First-principles data

crystal  symmetry  theory  energy of mixing ΔE_mix (reference states: BAs and BN, both in space group P63mc) [meV atom⁻¹]
B₂AsN  Cm, no. 8  PET-MAD-S 1.6 (machine-learned potential)  563.9